Calculated properties

CuSiO3 [Pmma] by DFT-LDA (remark: not the ground state; doubtful: it includes the strain energy of another functional's geometry) => enthalpy of formation -2.05 eV per atom